Calculated properties

SiO2 on Si0.75Ge0.25(110) strained to Si, Si dangling bond (backed by three Si, a centre of the Pb family) near the interface, 0.7 Å into the Si0.75Ge0.25 from interface 2, total charge 0, reaction: Si• + H2 → Si-H + H by RPBE + transition-state theory with a kT/h prefactor (remark: one path at one site in one model; the released atom ends up bonded, not free; the same calculation in HSE06 missed its lab check) -> log₁₀ of the forward reaction rate (s⁻¹) including zero-point energy at 125 °C 3.4, log₁₀ of the forward reaction rate (s⁻¹) including zero-point energy at 400 °C 7.5, log10(k_rev/s⁻¹) with zero-point energy correction at 125 °C 6.4, log10(k_rev/s⁻¹) with zero-point energy correction at 400 °C 9.3
gas-phase reaction SiCl3(NSi2H6) → SiCl3 + NSi2H6, NSi2H6: disilylamido by r2SCAN-D4//PBE0-D3(BJ) (remark: not checked against measurements) -> DH_298 (bond dissociation enthalpy) 443.7 kJ/mol
α-cristobalite SiO2(101) with 4.9 single silanols per nm², Cl atom (in Cl3HMoO; bonded to Mo; one of 3 alike) of the adsorbed product of the step O-MoCl4* + H2O → O-MoCl3(OH)* + HCl (earlier: MoCl5 binds at O-H and loses Cl as HCl), coverage 0.61 per nm² by HSE06 ΔSCF on r2SCAN+rVV10 geometries (remark: its lab check passed, but had no case like this; the product may have lower forms) -> Cl 2p3/2 core-level binding energy (CLBE, from the surface's pre-adsorption vacuum level, aligned to one measured peak) 204.69 eV
the reaction Mo((CH3)3CN)* → Mo(CH3C(CH2)(CH3)N)* + H* on Si-terminated Mo5Si3(110) by optB88-vdW//rev-vdW-DF2 (remark: this method puts whole depositions too far uphill) -> surface reaction energy ΔE, each adsorbate in its own cell 0.08 eV
HfN [Fm-3m], interstitial O, most stable site, O next to 4 Hf and 4 N, O taken from H2O with release of H2 by RPBE on rescaled r2SCAN geometries (remark: not checked against measurements) -> dissolution energy neglecting zero-point vibrations 2.15 eV, solution energy including r2SCAN zero-point energy 1.99 eV
polar orthorhombic (Pca21) Hf0.5Zr0.5O2 with Sr on 3.12% of the cation sites and compensating vacancies on 1.56% of the O sites, stress-free, one quasi-random Zr16Hf15SrO63 cell, single domain, axis 1 the long one and 3 along the polarization as counted from fluorite by DFT (r2SCAN) (remark: not checked against measurements) -> 33 component of the piezoelectric stress tensor e -1.32 C/m², 31 component of the piezoelectric stress tensor e -1.71 C/m², 32 component of the piezoelectric stress tensor e -1.71 C/m², 15 component of the piezoelectric stress tensor e -0.30 C/m², 24 component of the piezoelectric stress tensor e 0.60 C/m²
fluorinated wurtzite ZnO(0001), with 5.6 bridging F per nm², etch step *ZnF + HF(g) → *ZnF-F + H (on 1 O) (HF splitting its H-F bond), site with one O having initial d(O–Zn) = 1.93, 1.93, 1.93, 1.98 Å, cell area 1.08 nm² by RPBE//r2SCAN+rVV10 (remark: not checked against measurements; other bonds change too; the polar slab has an unscreened field) -> energy of the same dissociation (from the separated reactants to its lowest product found, which may be bonded otherwise than in the equation) -0.34 eV
atomic Cl adsorbed on hydroxylated β-Ga2O3(010), with 5.8 terminal OH and 5.8 bridging OH per nm², adsorbate density 0.73 nm^-2 by r2SCAN+rVV10 -> adsorbate net charge from Bader analysis -0.36 e, vacuum-level change caused by the adsorbate 0.20 eV, modulus of the adsorbate's Hirshfeld-projected spin magnetic moment 0.46 Bohr magnetons
gas-phase ligand exchange MoH2Cp2 + BCl3 → MoHCp2Cl + BHCl2 by transition-state theory with Eckart tunneling on ωB97M-V//ωB97X-D3(BJ) (remark: not checked against measurements) -> log10 of the reaction efficiency k/k_coll at 100 °C in the high-pressure limit -11.0, log10 of the reaction efficiency k/k_coll at 200 °C in the high-pressure limit -10.0, log10 of the reaction efficiency k/k_coll at 300 °C in the high-pressure limit -9.3, log10 of the reaction efficiency k/k_coll at 400 °C in the high-pressure limit -8.8
gas-phase dissociation Si(OMe)3(OtBu) → Si(OMe)3 + OtBu by ωB97M-V//ωB97X-D3(BJ) (remark: not checked against measurements) -> 0 K bond dissociation energy 5.49 eV
fully strained (unrelaxed in-plane) epitaxial Pd layer on W(100) by rev-vdW-DF2 (remark: the same calculation in r2SCAN+rVV10 missed its lab check on wetting) -> per-atom energy of deposited monolayer 1 relative to the unstrained bulk metal (negative if the film wets the substrate) -1.13 eV, differential formation energy per atom of monolayer 2 (reference: unstrained bulk metal) -0.27 eV, differential formation energy per atom of monolayer 3 (reference: unstrained bulk metal) 0.23 eV, formation energy of the first monolayer per unit area, from the bulk metal and the bare substrate -1.81 J/m², −E_ads per atom for the first monolayer, relative to free atoms (positive = bound) 5.16 eV, overlayer-to-subsurface energy difference per atom, E_sub − E_surf, for the first ML capped by one substrate layer 2.36 eV
wurtzite AlN [P6_3mc], substitutional Ge impurity at the N site, charge +2, spin 3/2, about C3v symmetry, nucleus: Al with 4 N at 1.85 to 1.94 Å and 1 Al at 2.61 Å, 4.63 Å from the atom with the most spin, mean of 3 alike by r2SCAN on HSE06 geometries (remark: the sign means little, as η is near 1) -> ²⁷Al CQ -7.61 MHz
near-interfacial V_O defect with one F atom added, a-Al2O3 on a-SiO2, 0.6 Å deep in a-Al2O3, measured from interface 1 by DFT (r2SCAN) (remark: one site in one model; includes a wider rearrangement of the stack; not checked against measurements) -> energy released on binding a free F atom, with the Fermi level at the conduction-band minimum of amorphous Al2O3 5.74 eV
C2H6 adsorbed on Si/Ti-terminated Ti5Si3(0001) by rev-vdW-DF2 (remark: the program warned about an electronic state) -> ΔZPE of adsorption 0.02 eV, q_ads (Bader) -0.06 e, work function change upon adsorption at one adsorbate per 1.44 nm² -0.30 eV, highest harmonic vibrational frequency of the adsorbate 3016 cm⁻¹
stack of α-In2Se3 (fourfold side up), α-In2Se3 (fourfold side down) and α-In2Se3 (fourfold side down) (bottom to top) in AcBbA CbBaC AbBcA stacking, site letters run upward through the stack, cations lowercase and anions uppercase by rev-vdW-DF2 with spin-orbit coupling (remark: not checked against measurements; rough, as the gap is nearly or fully closed) -> valence-band maximum (VBM) aligned to the vacuum above the slab (at a fraction 0.30 of the Γ→M line) -6.456 eV, VBM weight on layer 1 from the bottom 0.00 %, VBM weight on layer 2 from the bottom 0.00 %, VBM weight on layer 3 from the bottom 100 %, CB edge position (0.08 of the way from the zone centre to K) vs. top vacuum level -6.471 eV, CBM weight on layer 1 from the bottom 1 %
hydroxylated (-111) surface of monoclinic HfO2 with 2.3 terminal OH/nm², 2.3 bridging OH/nm² and 2.3 H2O/nm², band of the wag of OH2 bonded to Hf (mixed with the rock of OH2 bonded to Hf; the higher in wavenumber of 2 such; 3 modes per cell), slab model with a cell area of 1.3 nm² by r2SCAN+rVV10 -> weight of the assigned motion in the band 48 %
silicon (110) passivated with hydrogen except at the sites involved, reaction Si2H5* + H* → SiH2* + SiH4(g) (elimination from an adsorbed fragment; the group's SiH3 leaves with the other site's H, and its Si atom bonds to that site) at two bonded surface atoms (Si-Si2H5 and Si-H), computational cell spanning 1.25 nm^2 by rev-vdW-DF2//r2SCAN+rVV10 (remark: not checked against measurements) -> energy of the separated products relative to the initial state 1.64 eV, reaction energy (to the adsorbed products, before desorption) 1.45 eV, energy required to desorb the gaseous product 0.19 eV
gas-phase reaction Hf(CH3)2Cp2 + B(OH)(OSiH3)2 → Hf(OB(OSiH3)2)(CH3)2Cp + CpH, second reactant: a molecular model of boron's hydroxyl; surface modeled: silica by transition-state theory with Eckart tunneling on ωB97M-V//ωB97X-D3(BJ) (remark: not checked against measurements; part of the path wasn't followed, so the barrier may be higher) -> log10(k∞/cm³ molecule⁻¹ s⁻¹) at 100 °C -27.3, log10(k∞/cm³ molecule⁻¹ s⁻¹) at 200 °C -25.0, log10(k∞/cm³ molecule⁻¹ s⁻¹) at 300 °C -23.5, log10(k∞/cm³ molecule⁻¹ s⁻¹) at 400 °C -22.4
beta-Si3N4, substitutional Au impurity at the Si site, spin magnetic moments of 2 and 1 μB in charge states +1 and 0, respectively by DFT (r2SCAN) (remark: the spin is unsure; from an extrapolated curve; such barriers missed their lab check, and real ones can be far lower) -> Marcus-theory energy barrier to hole capture, initial charge 0 0.09 eV
substrate-free Hf0.5Zr0.5O2 film 5 cation layers thick, cut parallel to the (111) plane of the monoclinic P21/c crystal, alternating planes of hafnium and zirconium, oxygen atoms added as peroxide, 4 on each face per 49 Å² cell by r2SCAN on r2SCAN+rVV10 geometries (remark: not checked against measurements) -> surface energy σ (mean of both faces, relative to the crystal and free O2 at 0 K) 2.10 J/m², ΔE vs. bulk m-phase (P21/c) and free O2 at 0 K 642.6 meV per cation, ΔE per O added as peroxide (from bare film + O2, ΔE < 0 favourable) 0.528 eV, absolute vacuum-level difference between the two surfaces 0.15 eV
wurtzite-type AlN with yttrium on 8.33% of the cation sites, segregated to every second (0001) plane, Al44Y4N48 supercell, zero stress by r2SCAN+rVV10 -> volume per cation site 21.80 Å³, c/a axial ratio 1.589, ū (cell-averaged internal parameter) 0.3839
gaseous YCl2Br⁺, doublet, cation of: bromodichloroyttrium by ωB97X-D3(BJ) -> ω_harm (mode 1 of 6, numbered by increasing wavenumber) 46 cm⁻¹, ω_harm (mode 2 of 6, numbered by increasing wavenumber) 67 cm⁻¹, ω_harm (mode 3 of 6, numbered by increasing wavenumber) 165 cm⁻¹, ω_harm (mode 4 of 6, numbered by increasing wavenumber) 211 cm⁻¹, ω_harm (mode 5 of 6, numbered by increasing wavenumber) 355 cm⁻¹, ω_harm (mode 6 of 6, numbered by increasing wavenumber) 435 cm⁻¹
hcp Na, r2SCAN-optimized geometry by DFT (r2SCAN) -> ballistic conductance per unit area across the (0001) plane 0.525 ×10¹⁵ S/m², ballistic conductance per unit area across the (10-10) plane 0.525 ×10¹⁵ S/m², ballistic conductance per unit area across the (11-20) plane 0.525 ×10¹⁵ S/m², ballistic conductance per unit area across the (10-11) plane 0.524 ×10¹⁵ S/m²
3C-SiC:Al (F-43m, 0.926% of C sites, [Al] = 4.5×10²⁰ cm⁻³), periodic dopants in charge state q = 0, undoped lattice parameters from r2SCAN, w/o SOC by DFT (r2SCAN) (remark: not checked against measurements) -> doping-induced energy shift of the lowest sublevel of the split minority-spin conduction band minimum -0.015 eV, spectral weight w of the lowest-lying sublevel of the minority-spin conduction-band edge 32 %, change in energy with doping of the next-to-lowest level split from the bottom of the conduction band, for minority spin 0.028 eV, minority-spin spectral weight carried by the second-lowest level arising from the splitting of the conduction band minimum (CBM) 66 %